First-principles data

NaCrHfO₄ [Imma, #74]
functional: r2SCAN+U
absolute value of the spin moment μS at the Cr site (SOC included): 2.49 μB

TiNb₂Te₄ [C2/m, #12]
functional: r2SCAN meta-GGA
absolute value of the spin moment μS at the Ti site (SOC included): 1.13 μB
net spin magnetisation including spin-orbit coupling: 1.41 μB per formula unit